Task: estimate the r2SCAN+D3(BJ) result for As2TeZn (R3m).
Answer: elastic constant C33 85.30 GPa, elastic constant C44 26.76 GPa and Poisson's ratio (Hill average) 0.274

Task: estimate the GGA-PBEsol result for IrNi2Si4V2 (P3m1) (+2% [0001] uniaxial strain, lateral dimensions fixed).
Answer: net magnetic moment 0.17 μB per atom

Task: estimate the HSE result for RaFe2Bi2 (I4/mmm) (remark: doubtful: it includes the strain energy of another functional's geometry).
Answer: formation energy -0.07 eV per atom

Task: estimate the MVS result for I2Sr2Te (P-3m1).
Answer: onset of strong absorption (10 per μm) 4.032 eV, reflectance at 589 nm 11.96 %, refractive index at 589 nm 2.058, extinction coefficient at 589 nm 0.000, refractive index at 193 nm 2.550 and extinction coefficient at 193 nm 1.232

Task: estimate the AM05 result for AuIn4Ni2 (R-3m).
Answer: formation energy -0.13 eV per atom

Q: What does HSE06+D3 give for CO2 (Pbcn) (at 1.5 GPa) (remark: doubtful: two programs disagree under rVV10)?
A: The hole mass (harmonic mean over directions) is 2.718 m_e.

Task: estimate the r²SCAN result for Ga2Ni12TaV (I4/mmm).
Answer: calculated band gap 0.00 eV

Q: What does MN12-SX give for tetragonal Si2Y (biaxial ε_∥ = +1%, (110) plane)?
A: The density of states within about 0.2 eV of the Fermi level is 0.312 states/eV per atom.

Task: estimate the r²SCAN result for LuO3Sb (R3m).
Answer: mean electron effective mass 0.65 electron masses

Q: What does r2SCAN+rVV10 give for O9Si4Sn (C2) (P = 4.5 GPa) (remark: doubtful)?
A: The mean electron effective mass is 1.38 electron masses.

Q: What does HSE give for BeNa2SiTeSe3 (P1)?
A: The calculated smallest direct gap is 3.449 eV.

Task: estimate the HSE result for TaAlGe (I4mm).
Answer: elastic constant C44 137.3 GPa

Task: estimate the r²SCAN result for W2CrMo (P4/mmm).
Answer: formation energy 0.11 eV per atom

Q: What does DFT-LDA give for C2F3N (Cmc21) (P = 3 GPa)?
A: The volume is 11.1 Å³ per atom.

Task: estimate the GGA-PBEsol result for FNaO2Se (P21/m).
Answer: volume 15.1 Å³ per atom

Q: What does OFR2 give for ThBi (R-3m) (+1% uniaxial strain along [0001])?
A: The density of states within about 0.2 eV of the Fermi level is 1.048 states/eV per atom and the mean Fermi velocity is 5.511 10⁵ m/s.